Simulation summary

When Y3O4Br (Cmcm) is calculated with DFT-r2SCAN, the net moment is 0.00 μB per atom. We ran DFT-r2SCAN on Ru16O45(NO3) (P321) (no spin) and found that its density is 5.83 g/cm³, its cohesive energy is 4.52 eV/atom and its states at Fermi level is 0.458 per eV per atom. We ran r²SCAN+rVV10 on La2SnS5 (Pbam) and found that its elongation of the equilibrium shape is 1.11, its flatness of the equilibrium shape is 1.271, its share of the equilibrium shape on its main form of face is 38 %, its mean surface energy of the equilibrium shape is 0.77 J/m², its formation energy of a 5 nm particle is -1.684 eV per atom and its sphericity of the equilibrium shape is 0.92. We ran DFT-r2SCAN on C14 NbMn2 (spin-paired calculation) and found that its shear modulus is 64.1 GPa and its Young's modulus is 178 GPa.